DFT results

1. baddeleyite-type HfO₂, C incorporated on the O sublattice neighboring Mg incorporated on the Hf sublattice, charge -1, spin 1/2, on the O site with 3 Hf at a mean 2.08 Å, about C1 symmetry, nucleus: O with 1 C at 1.39 Å, 1 Mg at 2.12 Å and 2 Hf at 2.22 to 2.72 Å, 1.39 Å from the atom with the most spin: HSE06 (remark: this charge is never the stable one) ¹⁷O HFC principal value Aii (lowest in magnitude) 2.18 MHz, oxygen-17 hyperfine interaction tensor eigenvalue with the middle absolute value 5.08 MHz, ¹⁷O HFC principal value Aii (greatest in magnitude) -51.0 MHz, core-polarization contribution to the ¹⁷O isotropic hyperfine coupling constant 14.6 MHz
2. theta-Al₂O₃ (C2/m), Hf incorporated on the Al sublattice neighboring an interstitial H atom, charge +1, spin 1/2, on the Al site with 6 O at a mean 1.93 Å, about Cs symmetry, nucleus: O with 3 Al at 1.77 to 1.88 Å, 2.88 Å from the atom with the most spin: HSE06 (remark: this charge is never the stable one) ¹⁷O HFC principal value Aii (lowest in magnitude) -47.4 MHz, oxygen-17 hyperfine interaction tensor eigenvalue with the middle absolute value -47.9 MHz, ¹⁷O HFC principal value Aii (greatest in magnitude) -65.7 MHz, core-polarization contribution to the ¹⁷O isotropic hyperfine coupling constant 3.75 MHz
3. HfZrO₄ (Pc), C incorporated on the O sublattice neighboring Sr incorporated on the Hf sublattice, polar orthorhombic phase, Hf and Zr in alternate (001) planes, charge +1, spin 1/2, on the O site with 2 Hf and 2 Zr at a mean 2.19 Å, about C1 symmetry, nucleus: O with 1 C at 1.38 Å, 2 Hf at 2.14 to 2.56 Å and 1 Zr at 2.31 Å, 1.38 Å from the atom with the most spin: HSE06 (remark: this charge is never the stable one) ¹⁷O HFC principal value Aii (lowest in magnitude) 5.69 MHz, oxygen-17 hyperfine interaction tensor eigenvalue with the middle absolute value 7.25 MHz, ¹⁷O HFC principal value Aii (greatest in magnitude) -39.6 MHz, core-polarization contribution to the ¹⁷O isotropic hyperfine coupling constant 11.0 MHz